* amorphous InGaZnO$_4$ with a low mass density of 5.53 g cm⁻³, O atom (bonded to 4 In; 3.79 Å from the defect) at interstitial H (charge +1; as a hydroxyl; nearest metals In at 2.6 Å, Zn at 2.7 Å, In at 2.8 Å, Ga at 3.0 Å and In at 3.1 Å): DFT-r2SCAN (remark: such values missed their lab check; a learned potential made the glass) ¹⁷O quadrupole coupling constant (C_Q) 1.61 MHz, electric field gradient asymmetry parameter 0.73